DFT results

Task: estimate the transition-state theory on HSE06-D3(BJ)//r²SCAN+rVV10 result for the reaction O-[C6H15Si]* + Hf(NMe2)4 → O-Hf(NMe2)3* + [C6H15Si]NMe2 (Hf(NMe2)4 = tetrakis(dimethylamido)hafnium) at a full inhibitor layer of butyl(dimethylamino)dimethylsilane (bound by SiMe2(nBu)(NMe2) + H* → SiC6H15* + C2H7N; 2.1 per nm²), less one molecule per cell, on amorphous SiO2 with 4.1 OH/nm² (1.45 nm² cell, gas at 10 Pa) (remark: not checked against measurements; an unconfirmed saddle; one patch of a glass that a learned potential made; the slab has a lower form; with estimated vibrations).
Answer: log10 of the rate constant of the reaction from the adsorbed state in s⁻¹ (250 °C) -11.3